DFT results

We ran HSE06 at r2SCAN's lattice on the H_i–C_O pair in orthorhombic HfO2 (hafnium oxide) in Pca21 (charge +3, at a 3-fold site of O, C1 symmetry, local vibrational mode: the highest of 5, mainly a stretch of C-H) and found that its harmonic vibrational frequency is 3057 cm^-1.
We ran HSE06 at r2SCAN's lattice on the H_i–Hf_Al pair in wurtzite aluminum nitride (charge -1, C1 symmetry, local vibrational mode: the highest of 3, mainly a stretch of Hf-H) and found that its harmonic vibrational frequency is 1840 cm^-1.
We ran PBEsol at r2SCAN's lattice on N_Te in sphalerite zinc telluride (charge -1, Td symmetry, local vibrational mode: the 2nd highest of 2, mostly of atoms other than the defect's N) and found that its ω_harm (64-site cell, 1 k-point) is 225 cm^-1.
When the band of the antisymmetric Hf-Cl stretch of Cl bonded to Hf (one mode per cell) at the reacting site after the step O-H* + HfCl4 → O-HfCl3* + HCl on amorphous SiO2 with 4.1 OH per nm² (1.5 nm² cell) is calculated with DFT-PBEsol (remark: such values missed their lab check in r2SCAN+rVV10; one small patch, and a learned potential made the glass; the product may have lower forms; less sure, as it couples to atoms that were held), the harmonic frequency is 325 cm^-1.
When B_i in c-boron nitride (charge +1, D2d symmetry, local vibrational mode: the 2nd highest of 2, degenerate) is calculated with DFT (r2SCAN), the harmonic vibrational frequency is 1407 cm^-1 and the harmonic local-mode frequency with boron-10 substituted for the defect's boron-11 atom is 1442 cm^-1.
We ran r2SCAN+rVV10 on a loss peak (mostly the bend of CH bonded to two C and two Mo) in the infrared difference spectrum (after less before, reacting groups only, field normal to the surface, 20 cm-1 line width) of the step C5H5* → C5H4* + H* (earlier: Cp is adsorbed alone) on bare (110)-oriented Mo (simulation cell of 1.1 nm²) (remark: such values missed their lab check in r2SCAN+rVV10; the product may have lower forms) and found that its harmonic frequency is 990 cm^-1.
When the V_Si–P_Si pair in zircon-type hafnium silicate (charge 0, C1 symmetry, local vibrational mode: the highest of 2, mainly a stretch of O-O) is calculated with PBEsol at r2SCAN's lattice (remark: its lab check passed, but had no case like this; may lie within the host's longitudinal optical band), the harmonic vibrational frequency is 1156 cm^-1.
When a gain peak (mostly the symmetric C-H stretch of CH3 bonded to C) in the infrared difference spectrum (after less before, reacting groups only, field normal to the surface, 20 cm-1 line width) of the step Si-H* + Hf(NEt2)4 → Si-Hf(NEt2)3* + HNEt2 on H-terminated Si(100)-(2×1) (one H per dimer atom) (simulation cell of 1.2 nm²) is calculated with r2SCAN+rVV10 (remark: the product may have lower forms), the harmonic frequency is 3019 cm^-1.
When the band of the Si-H stretch of SiH3 bonded to O (the highest in wavenumber of 3 such; one mode per cell) at the reacting site after the step O-H* + SiH3(NiPr2) → O-SiH3* + HNiPr2 on amorphous InGaZnO4 with 6.9 OH per nm² (1.2 nm² cell) is calculated with rev-vdW-DF2 (remark: such values missed their lab check in r2SCAN+rVV10; one small patch, and a learned potential made the glass; the product may have lower forms), the harmonic frequency is 2162 cm^-1.
When In on Ga's site next to Li on Ga's site in wurtzite GaN in P63mc (charge -2, Cs symmetry, local vibrational mode: the 8th highest of 9, in a phonon gap) is calculated with DFT (r2SCAN) (remark: its lab check passed, but had no case like this), the harmonic vibrational frequency is 426 cm^-1 and the harmonic frequency with ⁶Li replacing ⁷Li at the defect's Li site is 434 cm^-1.
When the band of the C-C stretch of CH2 bonded to C and Si (mixed with the rock of CH3 bonded to C; the higher in wavenumber of 2 such; one mode per cell) at the reacting site after the step N-H* + Si(nPr)Cl3 → N-Si(nPr)Cl2* + HCl on β-Si3N4(0001) surface terminated with 6.0 NH2 and 6.0 NH per nm² (simulation cell of 1.5 nm²) is calculated with r2SCAN+rVV10 (remark: such values missed their lab check in r2SCAN+rVV10; the product may have lower forms), the harmonic frequency is 1085 cm^-1.
We ran DFT-PBEsol on the band of the Ru-F stretch of F bonded to Ru and W (mixed with the skeletal bend at W bonded to five F and three Ru; one mode per cell) at the reacting site after the step WF6 → WF5* + F* on bare (0001)-oriented Ru (simulation cell of 1.0 nm²) (remark: such values missed their lab check in r2SCAN+rVV10; the product may have lower forms) and found that its harmonic frequency is 313 cm^-1.
When the band of the C-H stretch of CH bonded to two C and Ir (the higher in wavenumber of 2 such; 4 modes per cell) at the reacting site after the step RuCp2 → Ru(C5H5)* + C5H5* on bare (111)-oriented Ir (simulation cell of 1.0 nm²) is calculated with DFT-PBEsol (remark: such values missed their lab check in r2SCAN+rVV10; the product may have lower forms), the mean harmonic wavenumber weighted by IR intensity is 3092 cm^-1.
When Be_Si in 4H-silicon carbide (4H polytype, charge -2, C3v symmetry, local vibrational mode: the 3rd highest of 3, mostly of atoms other than the defect's Be, 2-fold degenerate, in a phonon gap) is calculated with PBEsol at r2SCAN's lattice (remark: its lab check passed, but had no case like this), the harmonic vibrational frequency is 662 cm^-1.
We ran PBEsol at r2SCAN's lattice on the H_i–O_P pair in zinc-blende gallium phosphide in F-43m (charge +2, Cs symmetry, local vibrational mode: the highest of 4, mainly a stretch of O-H) and found that its ω_harm (64-site cell, 1 k-point) is 3417 cm^-1.
When the band of the rock of CH3 bonded to Si (mixed with the antisymmetric Si-C stretch of CH3 bonded to Si; the 2nd highest in wavenumber of 3 such; 2 modes per cell) at the reacting site before the step SiMe3* → SiMe2* + Me* (earlier: SiMe3(NMe2) dissociates at its bond to NMe2) on bare (111)-oriented Al (simulation cell of 1.1 nm²) is calculated with rev-vdW-DF2 (remark: such values missed their lab check in r2SCAN+rVV10), the mean harmonic wavenumber weighted by IR intensity is 709 cm^-1.
We ran r2SCAN+rVV10 on the band of the S-H stretch of hydrogen-bonded SH2 bonded to Zn (the higher in wavenumber of 2 such; one mode per cell) on zinc-blende ZnS(110), with one H2S for each top Zn, a third of them split into SH and H (1.2 nm² cell) and found that its harmonic frequency is 2259 cm^-1 and its harmonic frequency of the deuterated isotopologue (D replacing H) is 1624 cm^-1.
When the V_Zr–Si_Zr pair in monoclinic zirconia in P21/c (charge -4, C1 symmetry, local vibrational mode: the 2nd highest of 3, mainly a stretch of O-Si) is calculated with DFT (r2SCAN) (remark: its lab check passed, but had no case like this), the harmonic vibrational frequency is 1018 cm^-1, the harmonic vibrational frequency with silicon-30 substituted for the defect's silicon-28 atom is 1011 cm^-1 and the ¹⁸O-labelled mode wavenumber in the harmonic approximation (label replacing one ¹⁶O at 1.58 Å from the Si of the defect) is 984 cm^-1.
We ran DFT (r2SCAN) on interstitial H next to interstitial H in zinc-blende InP in F-43m (charge 0, D2d symmetry, local vibrational mode: the 3rd highest of 3, mainly a rattling of the whole H2 molecule) and found that its harmonic vibrational frequency is 551 cm^-1, its ω_harm (64-site cell, 1 k-point) is 564 cm^-1 and its harmonic vibrational frequency of the doubly deuterated defect (both H → D) is 399 cm^-1.
We ran r2SCAN+rVV10 on the band of the Ge-H stretch of GeH bonded to Ge and two Si (one mode per cell) at the reacting site after the step Si-H* + Hf(NEtMe)4 → Si-Hf(NEtMe)3* + HNEtMe on hydrogen-terminated Si0.5Ge0.5(100) (2×1 reconstruction, one hydrogen atom at each end of every dimer) (simulation cell of 1.2 nm²) (remark: one random arrangement of the alloy; the product may have lower forms) and found that its harmonic frequency is 2052 cm^-1, its Morse-corrected vibrational frequency is 1973 cm^-1 and its harmonic frequency of the deuterated isotopologue (D replacing H) is 1461 cm^-1.
We ran DFT (r2SCAN) on S on Ge's site next to interstitial H in diamond-cubic Ge in Fd-3m (at the measured lattice, charge +1, C3v symmetry, local vibrational mode: the 2nd highest of 3, a bend or wag of H across its bond to Ge, 2-fold degenerate) (remark: the cell may be too small) and found that its harmonic vibrational frequency is 541 cm^-1, its ω_harm (64-site cell, 1 k-point) is 537 cm^-1 and its ω_harm (defect H → D) is 390 cm^-1.
When a gain peak (mostly the O-H stretch of weakly hydrogen-bonded OH bonded to three La; the highest in wavenumber of 3 such) in the infrared difference spectrum (after less before, reacting groups only, field normal to the surface, 20 cm-1 line width) of the step O-H* + HfCl4 → O-HfCl3* + HCl on hexagonal La2O3(0001) hydroxylated to 10.0 OH groups per nm² (simulation cell of 1.2 nm²) is calculated with r2SCAN+rVV10 (remark: such values missed their lab check in r2SCAN+rVV10; one of several forms of this termination; the product may have lower forms), the harmonic frequency is 3788 cm^-1.
We ran PBEsol at r2SCAN's lattice on the F_O–Al_Y pair in C-type yttrium oxide (charge -1, C1 symmetry, local vibrational mode: the highest of 2) (remark: its lab check passed, but had no case like this; the structure may be metastable in r2SCAN) and found that its harmonic vibrational frequency is 626 cm^-1.
When the N_O–N_O pair in rutile tin dioxide in P42/mnm (charge +2, C1 symmetry, local vibrational mode: the only one, mainly a stretch of N-N) is calculated with PBEsol at r2SCAN's lattice (remark: its lab check passed, but had no case like this), the harmonic vibrational frequency is 1343 cm^-1.